When a Ga atom (bonded to 4 O; 2.54 Å from the defect) at an O vacancy (charge +2; the missing O was bonded to 1 In, 1 Ga and 2 Zn; nearest metals Ga at 2.5 Å, In at 2.6 Å, Zn at 2.6 Å, Zn at 3.4 Å and Ga at 3.5 Å) in amorphous In-Ga-Zn oxide (In:Ga:Zn = 1:2:1) is calculated with r2SCAN (remark: such values missed their lab check; a learned potential made the glass; the sign means little, as η is near 1), the ⁷¹Ga quadrupole coupling constant (C_Q) is 27.1 MHz and the ηQ is 0.92. We ran r2SCAN on a pair made of substitutional N on the S site and substitutional W on the Mo site (NS–WMo) in 2H-MoS₂ (2H polytype, at the measured lattice, charge -1, Cs symmetry, local vibrational mode: the 2nd highest of 4) and found that its KE(defect N)/KE(mode) is 0.91, its higher of the kinetic energy distribution (KED) fractions for the 2 molybdenum atoms 2.03 Å from the defect's nitrogen is 0.03, its fraction of the mode's kinetic energy on a Mo atom 2.03 Å from the defect's N atom (smaller fraction of 2 such atoms) is 0.03 and its polar angle θ of the displacement relative to c (defect N) is 59 degrees.